At the r²SCAN+D3(BJ) level, a two-dimensional crystal of AlCl3 in C2/m, No. 12 (4 ML) shows an electron band mass of 1.09 m_0.
According to PBE+D3, AsGaILi in R3m, No. 160 has an electron band mass of 0.07 m_0.
According to RPBE+D3, a two-dimensional crystal of S2Si in P42/nmc, No. 137 (2 ML) has an electron band mass of 0.28 m_0.
At the PBE+D3(BJ) level, Al2Bi2Cl8Cu2S3 in P63/m, No. 176 shows an electron band mass of 0.51 m_0.
According to r²SCAN, ordered AlSb0.4As0.6 in Cm, No. 8 has an electron band mass of 0.34 m_0.
According to PBE+U, NbO5V in P2/m, No. 10 has an electron band mass of 1.40 m_0.
According to rSCAN, a two-dimensional crystal of S6Sn2Zr has an electron band mass of 0.73 m_0.
At the GGA-PBEsol level, Li3NaO4Pb in P-1, No. 2 shows an electron band mass of 0.36 m_0.
According to rev-vdW-DF2, Sn3Ge5S4Se4 in Pm (remark: doubtful: differences from other cells or methods may come from unequal k-meshes, smearings or other settings) has an electron band mass of 0.33 m_0.
According to r²SCAN+rVV10, Hf3Se5Te in R3, No. 146 has an electron band mass of 0.41 m_0.
According to GGA-PBE, ordered Mg0.5Zn0.5Se in P63mc, No. 186 has an electron band mass of 0.13 m_0.
According to GGA-PBE, Pb6SSe2Te3 in C2/m, No. 12 (remark: doubtful) has an electron band mass of 0.13 m_0.
According to GGA-PBEsol, AsClTi in P3m1, No. 156 (remark: doubtful) has an electron band mass of 0.88 m_0.
According to GGA-PBE, ordered Sn0.4Si0.6C in P3m1, No. 156 has an electron band mass of 0.37 m_0.
According to GGA-PBE, MgNP3Si2Zn in P1, No. 1 has an electron band mass of 0.29 m_0.
According to r²SCAN+D3(BJ), In4S2SeTe in Cm, No. 8 has an electron band mass of 0.16 m_0.
According to LDA, SSeTeZn3 in Cm, No. 8 has an electron band mass of 0.09 m_0.
At the RPBE level, CsF4H2K in I422, No. 97 shows an electron band mass of 0.57 m_0.
At the PBE+D3 level, B2Ga4PSb5 in P1, No. 1 (remark: doubtful: the gap is so narrow that the bands may be inverted) shows an electron band mass of 0.29 m_0.
According to GGA-PBE, Ag2AlInCl8 in P-1 has an electron band mass of 0.58 m_0.
At the r²SCAN+rVV10 level, Hf2SnS6 in C2/m (remark: doubtful) shows an electron band mass of 0.62 m_0.
According to r²SCAN, GeI3K in R3m, No. 160 has an electron band mass of 0.38 m_0.
According to GGA-PBE, Hf4O20S3Te in Pm, No. 6 (remark: doubtful) has an electron band mass of 2.09 m_0.
According to PBE+D4, BiI2S2Sb in Pmn21, No. 31 has an electron band mass of 0.33 m_0.